Simulation summary

compound & space group & theory & result \\
\hline
Cd1 Fe2 I8 & C2/m, #12 & r²SCAN+U+rVV10 & maximum sphere-projected spin moment 3.80 μ_B \\
Al2 C1 O1 Sc6 & Fm$\bar{3}$m, #225 & r2SCAN meta-GGA & number of electrons in occupied 3d states per Sc atom 1.8; scandium 3d band centre (filled states only, Fermi level at zero) -2.16 eV; number of electrons in occupied 3p states per Al atom 2.8; aluminum 3p band centre (filled states only, Fermi level at zero) -1.98 eV; number of electrons in occupied 2p states per C atom 3.5; carbon 2p band centre (filled states only, Fermi level at zero) -3.09 eV \\
Sc4Ru3Pt & R-3m & r2SCAN meta-GGA & colour parameter L* 73; redness (a*) -2; CIELAB yellow-blue coordinate b* 8; C*$_{ab}$ 8 \\
ZnMnF4 & Pnc2 & HSE06 hybrid DFT & calculated bandgap energy 4.55 eV \\
Al1 S6 Ti3 & P$\bar{1}$, #2 & r2SCAN meta-GGA & shortest Ti–S distance 2.39 Å; shortest Al–S distance 2.40 Å \\
Ag2 O9 P3 & P6$_{3}$/mcm, #193 & r2SCAN meta-GGA & density of states at the Fermi level 0.21 per eV per atom \\
Rb2PbZnF6 & Fm-3m & HSE06 hybrid DFT & calculated bandgap energy 5.49 eV \\
In1 La1 Pd1 Pt1 & P$\bar{3}$m1, #164 & r2SCAN meta-GGA & absolute value of eQV_zz/h at the palladium nucleus 58.5 MHz; highest ν$_{NQR}$(Pd) 17.5 MHz \\
Ca5Ge3O11 & P-1 & r2SCAN meta-GGA & energy separation ΔE to the next valence band 0.00 eV \\
Ni6 Pt1 Ru1 & P4/mmm, #123 & r2SCAN meta-GGA & reflectivity for light of wavelength 450 nm 68 %; reflectivity for light of wavelength 550 nm 70 %; reflectivity for light of wavelength 633 nm 68 %; reflectivity for light of wavelength 650 nm 68 % \\
Li2La3Pb4 & C2/m & r2SCAN meta-GGA & worst-axis ρ$_{0λ}$ 40.9 ×10⁻¹⁶ Ω m² \\
Ca2Ag3InSn4 & P-4m2 & r2SCAN meta-GGA & unscreened plasma energy of the conduction electrons 4.51 eV; minimum Drude plasma frequency over polarization directions 1.57 eV; energy of the lowest plasmon mode 11.89 eV; opaque-surface solar absorptance α$_{sol}$ 42 %; visible light transmission (VLT) through a 10 nm film 20 %; width of the hyperbolic frequency range 0.55 eV \\
Al1 Ga1 Sr1 & P$\bar{6}$m2, #187 & r2SCAN meta-GGA & shortest Ga–Al distance 2.53 Å; shortest Sr–Ga distance 3.50 Å \\
C22H36N2O8S2 & P-1 & HSE06 hybrid DFT & calculated bandgap energy 3.97 eV \\
Cu2 Sc1 Zn2 & I4/mmm, #139 & r2SCAN meta-GGA & number of electrons in occupied 3d states per Sc atom 2.0; scandium 3d band centre (filled states only, Fermi level at zero) -1.87 eV; number of electrons in occupied 3d states per Cu atom 9.8; copper 3d band centre (filled states only, Fermi level at zero) -3.36 eV; number of electrons in occupied 3d states per Zn atom 10; zinc 3d band centre (filled states only, Fermi level at zero) -7.55 eV \\
ScMoB2 & Amm2 & r2SCAN meta-GGA & worst-axis ρ$_{0λ}$ 38.4 ×10⁻¹⁶ Ω m² \\